Computed values

| formula | symmetry | case | method | remark | result |
|---|---|---|---|---|---|
| gas-phase ion-pair formation e⁻ + HfF4(py) → HfF3(py)⁺ + F⁻ + e⁻ | - | py: pyridine | ωB97M-V//ωB97X-D3(BJ) | not checked against measurements | thermochemical reaction threshold ΔE(0 K) 8.87 eV |
| wurtzite ZnO (11-20) slab model (space group P63mc, 14 cation layers, no substrate) | - | before adsorption | r²SCAN+rVV10 | not checked against measurements | longitudinal surface stress along the 5.20 Å edge of the surface cell (negative if compressive) -1.01 N/m; surface stress component perpendicular to the 5.20 Å axis (positive in tension) -0.49 N/m; magnitude of the surface shear stress along the 5.20 Å cell edge 0.00 N/m |
| low-density non-crystalline InGaZnO₄ (mass density 5.53 g/cm³) | - | H atom (neighbours Ga at 1.61 Å (which has 3 O), In at 1.96 Å (4 O); nearest O at 2.59 and 2.63 Å) at an O vacancy holding one H (charge 0; as H on metal; the missing O was bonded to 1 In and 2 Ga; nearest metals Ga at 1.6 Å, In at 2.1 Å, Ga at 2.4 Å, In at 3.5 Å and Zn at 3.5 Å) | LAK on r²SCAN geometries | not checked against measurements; a learned potential made the glass; this form is never the stable one in HSE06 | ¹H Fermi contact hyperfine coupling 4.4 MHz; ¹H HFCC (smallest-magnitude principal component) 3.0 MHz; intermediate-magnitude principal value of the ¹H hyperfine tensor 3.8 MHz; largest-magnitude principal value of the ¹H hyperfine tensor 6.3 MHz |
| two-atom system of uncharged Ne and Ir in free space | - | pair energy minus the sum of the isolated-atom energies, lowest state found | scalar-relativistic Hartree-Fock | not checked against measurements; lacks spin-orbit coupling, which matters here | interaction energy at a separation of 1.5 Å 9.882 eV; interaction energy at a separation of 1.6 Å 6.756 eV; interaction energy at a separation of 1.8 Å 3.428 eV; interaction energy at a separation of 2 Å 1.817 eV; interaction energy at a separation of 2.2 Å 1.060 eV; interaction energy at a separation of 2.4 Å 0.668 eV |
| Sc-doped monoclinic Hf₀.₅Zr₀.₅O₂ (P21/c) with Sc on 6.25% of cation sites and charge-compensating vacancies on 1.56% of O sites | - | Hf₁₅Zr₁₅Sc₂O₆₃ SQS supercell, one configuration, matched to the polar phase's (001) plane at +2% biaxial strain, own lowest-energy orientation | r²SCAN+rVV10 | - | effective coordination number around Sc 6.1; average bond length lav of Sc 2.128 angstrom; effective coordination number around Hf 6.6; average bond length lav of Hf 2.123 angstrom; effective coordination number around Zr 6.6; average bond length lav of Zr 2.136 angstrom |
| shorted FeCAP made of (111)-oriented Pca21 Hf₀.₅Zr₀.₅O₂ and Ru(0001) electrodes | - | film thickness 8 cation planes, ordered cation arrangement, misfit strain taken up by hcp Ru, sharp interfaces, no domain walls, P measured from cubic fluorite | PBEsol on r²SCAN+rVV10 geometries | the same calculation in r2SCAN+rVV10 missed its lab check; includes any change in the interface's bonding | n-type Schottky barrier for P away from the electrode relative to P toward it -0.19 eV |
| amorphous Ga₂O₃ | - | O atom (bonded to 3 Ga at 1.91 to 1.96 Å), quenched, defect-free, sample ID 4 | HSE06 on r²SCAN geometries | such values missed their lab check; a learned potential made the glass | ¹⁷O quadrupolar coupling constant C_Q 5.02 MHz |
| polar orthorhombic (Pca21) Hf0.5Zr0.5O2 with Pb on 6.25% of the cation sites and compensating vacancies on 3.12% of the O sites | - | stress-free, one quasi-random Hf15Zr15Pb2O62 cell | LDA | not checked against measurements | a-axis length 5.228 angstrom; b-axis lattice parameter 4.987 angstrom; c-axis lattice constant 5.048 angstrom |
| amorphous SiO2 with 4.1 OH per nm² | - | H2O adsorbed on a full inhibitor layer of 2,2,6,6-tetramethyl-3,5-heptanedione (enol) (bound by Hthd + OH* → C11H19O2* + H2O; 1.4 per nm²), 1.45 nm² cell | transition-state theory on rev-vdW-DF2//r²SCAN+rVV10 | r2SCAN+rVV10 missed its lab check on layers' densities and losses; one patch of a glass that a learned potential made; the reference surface relaxed to a lower form; the slab has a lower form | Arrhenius parameter Ea of molecular desorption at 250 °C 0.28 eV; base-10 logarithm of the rate constant for desorption of the intact molecule in s⁻¹ at 150 °C 12.0; base-10 logarithm of the rate constant for desorption of the intact molecule in s⁻¹ at 250 °C 12.7; base-10 logarithm of the rate constant for desorption of the intact molecule in s⁻¹ at 350 °C 13.1 |
| fluorosilicate glass (SiOF) with 7% F (modelled as Si36F8O68) | - | reaction Si-O + H2 → Si-H + H-O of one molecule with one Si-O bond, at one 1.62 Å bond picked for a low transition state, with the attacked Si bonded to 1 F and 3 O, and the leaving O to 2 Si at an angle of 122° to the bond | rev-vdW-DF2 on r²SCAN+rVV10 geometries | not checked against measurements; the glass is a bond-switching model | E(pre-reaction complex) − E(empty glass) − E(free molecule) -0.07 eV |
| TaN(001)/a-HfO₂/TaN(001) MIM structure with 4.8 added oxygen atoms per nm² | - | Ta atom (bonded to 3 O at 1.99 to 2.12 Å and 5 N at 2.19 to 2.52 Å; bonded to the added O; 0.5 Å outside the electrode's outer plane) at interstitial O (2.2 Å into the amorphous HfO2 from the electrode's outer plane) in a stack | LAK ΔSCF on r²SCAN geometries | atoms' shifts narrowly missed their lab check; one small model of the interface; the stack has a lower, rebuilt form | Ta 4f BE shift vs. the same atom without the defect 0.12 eV |
| monoclinic HfO₂ | No. 14 | C-Sc pair (C_{O}–Sc_{Hf}), charge +3, at a 3-fold site of O, C1 symmetry, local vibrational mode: the 3rd highest of 3 | PBEsol at r²SCAN's lattice | its lab check passed, but had no case like this; may lie within the host's longitudinal optical band | harmonic vibrational frequency 803 cm^-1 |
| SiH₃SiH* → SiH₃* + SiH* on Si-terminated PtSi(011) (b < a < c) | - | - | harmonic transition-state theory on optB88-vdW//rev-vdW-DF2 | the same calculation in rev-vdW-DF2 missed its lab check on barriers | log10 k_fwd (s⁻¹) at 200 °C 7.7; log10 k_fwd (s⁻¹) at 300 °C 8.5; log10 k_fwd (s⁻¹) at 400 °C 9.2; base-10 logarithm of the per-site reverse rate constant in s⁻¹ at 300 °C and unit coverages 4.7 |
| surface dissociation step C₂H₆* + * → C₂H₅* + H* on Co/Si-terminated CoSi₂(110) | - | - | RPBE//rev-vdW-DF2 | not checked against measurements | reaction energy at infinite separation of the adsorbed species 0.34 eV |
| Si DB backed by three C atoms near the 4H-SiC(0001)/Al₂O₃ interface | - | 0.9 Å into the 4H-SiC from interface 1, the Si face, (0001), of 4H-SiC against Al2O3, total charge 0, reaction: Si• + H2 → Si-H + H | HISS | one path at one site in one model; the same calculation in HSE06 missed its lab check | formation energy of the initial state from the neutral dangling bond and gas-phase H₂ 0.90 eV; asymptotic reaction energy (separated reactants to separated products) 0.69 eV |
| Si | - | Oᵢ diffusion, path: the lowest for long-range travel, charge 0 | r2SCAN | a doubtful electronic state; a loosely converged saddle; this method missed its lab check | migration volume ΔVm = ∂Em/∂P -6.9 Å^3; strain derivative of the migration barrier for biaxial strain in the (001) plane (tensile positive), minimum over orientations 26 meV/%; dE_m/dε for in-plane biaxial strain, (001) plane (ε > 0 in tension, max. over orientations) 106 meV/%; smallest signed change in migration barrier per unit tensile strain over all orientations, uniaxial stress along [110] 12 meV/%; highest change in migration barrier per unit tensile strain over all orientations, uniaxial stress along [110] 70 meV/% |
| gaseous ZnEt2(thf)⁺ | - | doublet, cation of: diethyl(tetrahydrofuran)zinc | ωB97X-D3(BJ) | - | Hirshfeld atomic charge of Zn 0.54 e; least positive Hirshfeld charge on one ethyl ligand -0.06 e; most positive Hirshfeld charge on one ethyl ligand 0.18 e; Hirshfeld charge on the tetrahydrofuran ligand 0.34 e; Hirshfeld ρs(Zn) 0.12; lowest Hirshfeld spin population on one ethyl ligand 0.18 |
| amorphous Si3N4 with 4.3 NH2 and 4.3 NH per nm² | - | reaction Mo(CO)6 → Mo(CO)5* + CO at a full inhibitor layer of hexafluoroacetylacetone (enol) (bound by Hhfac + NH2* → C5HO2F6* + NH3; 1.7 per nm²), less one molecule per cell,, 1.16 nm² cell, gas at 10 Pa | transition-state theory on r²SCAN+rVV10 | not checked against measurements; its edge-sharing tetrahedra may be unusually reactive; one patch of a glass that a learned potential made; the slab has a lower form; with estimated vibrations | log10 A (s⁻¹), reaction from the adsorbed state, 250 °C 12.2; log10(k/s⁻¹) from the adsorbed state at 250 °C -3.0 |
| gaseous AlMe2(nPr)⁺ | - | doublet, cation of: dimethyl(propyl)aluminium | ωB97X-D3(BJ) | - | minimum center–ligand bond length r(Al–C) 1.920 angstrom; center-to-ligand d_max(Al–C) 2.234 angstrom; minimum C-Al-C angle 107 °; widest C–Al–C angle 144 ° |
| non-crystalline In-Zn oxide of metal composition In:Zn = 1:1 | - | metal with a share of the trapped electrons at interstitial H (charge -1; with two electrons trapped on metals) | r²SCAN ΔSCF | not checked against measurements; a learned potential made the glass; most sites may ionize in a larger cell; some sites aren't minima in HSE06; most sites include a lasting rearrangement of the glass; most sites are probably less stable than at charge +1 | In 3d ΔBE spread (1σ over the 21 selected sites that are In) 0.23 eV |
| NaAu2 | Fd-3m | r2SCAN structure | r²SCAN + Boltzmann transport with a constant relaxation time | this method missed its lab check on Hall coefficients for a constant mean free path | ordinary low-field Hall coefficient RH at 295 K (negative for electrons) -0.707 ×10⁻¹⁰ m³/C |
| formation of CH₃C(O)CC(CH₃)O* + OH* from acac* + O* on the Ir(111) facet | - | acac: acetylacetonate | r²SCAN+rVV10//rev-vdW-DF2 | not checked against measurements | reaction energy at infinite separation of the adsorbed species -0.19 eV |
| a-ZrO₂ | - | reaction Zr-O + H2 → Zr-H + H-O of one molecule with one Zr-O bond, one typical bond, r = 2.13 Å, θ(Zr–O–Zr) = 110°/143° to it, nearest neighbors of attacked Zr: 6 O, of leaving O: 3 Zr | PBE0-D3(BJ) on r²SCAN+rVV10 geometries | not checked against measurements; a learned potential made the glass; other bonds change too; the search is unsure in glasses with a metal | E(pre-reaction complex) − E(empty glass) − E(free molecule) 1.43 eV |
| amorphous Al₂O₃ surface bearing 7.2 OH groups per nm² | - | reaction nPrCOOH → C4H7O2* + H* (by O-H scission; nPrCOOH = butanoic acid), 1.11 nm² surface unit cell | ωB97M-V//r²SCAN+rVV10 | not checked against measurements; one patch of a glass that a learned potential made; the slab has a lower form | E(adsorbed products) − E(separated reactants), with the surface annealed -1.56 eV |